{"formula": "monoclinic KAl2Br7", "sg": "P21/c", "xc": "r2SCAN+rVV10", "r.m.s. amplitude of vibration of potassium parallel to the a axis at 298 K [angstrom]": 0.215, "K rms displacement from equilibrium along b, ⟨u_b²⟩^(1/2), at 298 K [angstrom]": 0.293, "square root of the c-axis mean-square displacement (MSD) of K at 298 K [angstrom]": 0.194, "r.m.s. amplitude of vibration of aluminum parallel to the a axis at 298 K [angstrom]": 0.174, "Al rms displacement from equilibrium along b, ⟨u_b²⟩^(1/2), at 298 K [angstrom]": 0.177, "square root of the c-axis mean-square displacement (MSD) of Al at 298 K [angstrom]": 0.177}
{"formula": "monoclinic BiAlSe", "sg": "P21/m", "xc": "r2SCAN+rVV10", "r.m.s. amplitude of vibration of selenium parallel to the a axis at 298 K [angstrom]": 0.128, "Se rms displacement from equilibrium along b, ⟨u_b²⟩^(1/2), at 298 K [angstrom]": 0.110, "square root of the c-axis mean-square displacement (MSD) of Se at 298 K [angstrom]": 0.156}
{"formula": "rhombohedral CaFeSn(PO4)3", "sg": "R3c", "xc": "r2SCAN+U", "square root of the c-axis mean-square displacement (MSD) of Ca at 298 K [angstrom]": 0.068, "root-mean-square displacement of calcium perpendicular to the c axis at 298 K [angstrom]": 0.118, "square root of the c-axis mean-square displacement (MSD) of Fe at 298 K [angstrom]": 0.064, "root-mean-square displacement of iron perpendicular to the c axis at 298 K [angstrom]": 0.076, "square root of the c-axis mean-square displacement (MSD) of Sn at 298 K [angstrom]": 0.058, "root-mean-square displacement of tin perpendicular to the c axis at 298 K [angstrom]": 0.068}
{"formula": "tetragonal ZnMnGa4Se8", "sg": "P-4", "xc": "r2SCAN+rVV10", "square root of the c-axis mean-square displacement (MSD) of Zn at 298 K [angstrom]": 0.117, "root-mean-square displacement of zinc perpendicular to the c axis at 298 K [angstrom]": 0.110, "square root of the c-axis mean-square displacement (MSD) of Mn at 298 K [angstrom]": 0.121, "root-mean-square displacement of manganese perpendicular to the c axis at 298 K [angstrom]": 0.112, "square root of the c-axis mean-square displacement (MSD) of Ga at 298 K [angstrom]": 0.099, "root-mean-square displacement of gallium perpendicular to the c axis at 298 K [angstrom]": 0.104}
{"formula": "Nd4O4Se3", "sg": "Amm2", "xc": "r2SCAN", "r.m.s. amplitude of vibration of neodymium parallel to the a axis at 298 K [angstrom]": 0.078, "Nd rms displacement from equilibrium along b, ⟨u_b²⟩^(1/2), at 298 K [angstrom]": 0.069, "square root of the c-axis mean-square displacement (MSD) of Nd at 298 K [angstrom]": 0.079, "r.m.s. amplitude of vibration of oxygen parallel to the a axis at 298 K [angstrom]": 0.081, "O rms displacement from equilibrium along b, ⟨u_b²⟩^(1/2), at 298 K [angstrom]": 0.074, "square root of the c-axis mean-square displacement (MSD) of O at 298 K [angstrom]": 0.093}
{"formula": "monoclinic LiBaB3S6", "sg": "Cc", "xc": "r2SCAN", "r.m.s. amplitude of vibration of lithium parallel to the a axis at 298 K [angstrom]": 0.151, "Li rms displacement from equilibrium along b, ⟨u_b²⟩^(1/2), at 298 K [angstrom]": 0.156, "square root of the c-axis mean-square displacement (MSD) of Li at 298 K [angstrom]": 0.196, "r.m.s. amplitude of vibration of barium parallel to the a axis at 298 K [angstrom]": 0.138, "Ba rms displacement from equilibrium along b, ⟨u_b²⟩^(1/2), at 298 K [angstrom]": 0.134, "square root of the c-axis mean-square displacement (MSD) of Ba at 298 K [angstrom]": 0.146}
{"formula": "monoclinic LiBa2B5O10", "sg": "P21/m", "xc": "r2SCAN", "r.m.s. amplitude of vibration of lithium parallel to the a axis at 298 K [angstrom]": 0.102, "Li rms displacement from equilibrium along b, ⟨u_b²⟩^(1/2), at 298 K [angstrom]": 0.103, "square root of the c-axis mean-square displacement (MSD) of Li at 298 K [angstrom]": 0.099, "r.m.s. amplitude of vibration of barium parallel to the a axis at 298 K [angstrom]": 0.089, "Ba rms displacement from equilibrium along b, ⟨u_b²⟩^(1/2), at 298 K [angstrom]": 0.096, "square root of the c-axis mean-square displacement (MSD) of Ba at 298 K [angstrom]": 0.093}
{"formula": "triclinic AuSb2Xe2F12", "sg": "P-1", "xc": "r2SCAN+rVV10", "r.m.s. amplitude of vibration of gold parallel to the a axis at 298 K [angstrom]": 0.159, "Au rms displacement from equilibrium along b, ⟨u_b²⟩^(1/2), at 298 K [angstrom]": 0.152, "square root of the c-axis mean-square displacement (MSD) of Au at 298 K [angstrom]": 0.136, "r.m.s. amplitude of vibration of antimony parallel to the a axis at 298 K [angstrom]": 0.148, "Sb rms displacement from equilibrium along b, ⟨u_b²⟩^(1/2), at 298 K [angstrom]": 0.152, "square root of the c-axis mean-square displacement (MSD) of Sb at 298 K [angstrom]": 0.143}